* L11-ordered CuAu, Ni_{Au} defect, 1 out of 16: r2SCAN+rVV10 substitution energy 0.15 eV
* Al2LaCaSi2 in P-3m1, Hf_{Ca} defect, 1 out of 4: r²SCAN substitution energy 0.81 eV
* hexagonal perovskite Ta4Ba5O15, Sc_{Ba} defect (site 1 of 3), 1 out of 5: r2SCAN+rVV10 (remark: doubtful: it includes the strain energy of another functional's geometry) substitution energy 2.40 eV
* Hf2Pd3In in P-3m1, Al substituting for In, 1 in 6: PET-OMAD-S (machine-learned potential) substitution energy -0.53 eV
* PtCo5Fe6 in P-3m1, Al_{Fe} defect (next to 8 Co and 6 Fe), 1 out of 18: r²SCAN substitution energy -0.76 eV
* ordered Ga0.25Al0.75As in R3m, Sn_{Al} defect (site 4 of 6), 1 out of 18: HSE (remark: doubtful: it includes the strain energy of another functional's geometry) substitution energy 2.18 eV
* CuAu4 in I4/mmm, In_{Au} defect (next to 8 Au and 4 Cu), 1 out of 20: r²SCAN substitution energy -0.32 eV
* TlY3 in R-3m, Sn_{Tl} defect, doped at 1 in 9, biaxially strained by +0.75% in the (111) plane: GGA-PBEsol substitution energy -0.94 eV
* VNbO5 in Pnma, Mn_{V} defect, 1 out of 4: r2SCAN+rVV10 substitution energy 3.99 eV
* SnGe3Si2N8 in R-3m, Sb_{Si} defect, 1 out of 4: optB88-vdW (remark: doubtful: it includes the strain energy of another functional's geometry) substitution energy 4.55 eV
* TaBiBa2O6 in C2/m, Cs_{Ba} defect, 1 out of 6: HSE substitution energy 4.10 eV
* AlLaLi2O4 in I-42m, Zn_{Li} defect, 1 out of 8: r²SCAN substitution energy 4.21 eV